Simulation summary

Crystal & Symmetry & Case & Functional & Result \\
\hline
orthorhombic Mg2Zn2N2IBr & Pbca, orthorhombic & temperature: 300 & Boltzmann equation in r2SCAN+rVV10 & mean relative phonon linewidth at 300 K (dispersion-corrected r2SCAN) 9.3 % \\
rhombohedral MnHfSi2Se6 & R3, rhombohedral & temperature: 300 & Boltzmann equation in r2SCAN+rVV10 & mean relative phonon linewidth at 300 K (dispersion-corrected r2SCAN) 1.6 %; proportion of κL due to wave-like phonon tunnelling at 300 K (Boltzmann equation, r2SCAN) 3.00 % \\
trigonal tantalum carbosulfide (Ta2CS2) & P3m1, trigonal & temperature: 300 & Boltzmann equation in r2SCAN+rVV10 & mean relative phonon linewidth at 300 K (dispersion-corrected r2SCAN) 0.2 %; proportion of κL due to wave-like phonon tunnelling at 300 K (Boltzmann equation, r2SCAN) 0.04 % \\
Fe(OH)F & R3m & temperature: 300 & Boltzmann equation in r2SCAN+rVV10 & mean relative phonon linewidth at 300 K (dispersion-corrected r2SCAN) 7.6 %; proportion of κL due to wave-like phonon tunnelling at 300 K (Boltzmann equation, r2SCAN) 8.18 % \\
FeAlO2(OH)2 & Pmn21 & temperature: 300 & Boltzmann equation in r2SCAN+rVV10 & mean relative phonon linewidth at 300 K (dispersion-corrected r2SCAN) 1.6 %; proportion of κL due to wave-like phonon tunnelling at 300 K (Boltzmann equation, r2SCAN) 2.25 % \\
monoclinic ordered Cd0.375Zn0.625Br2 & C2, monoclinic & temperature: 300 & Boltzmann equation in r2SCAN+rVV10 & mean relative phonon linewidth at 300 K (dispersion-corrected r2SCAN) 3.9 %; off-diagonal share of the phonon thermal conductivity at 300 K (r2SCAN including dispersion interactions) 48 % \\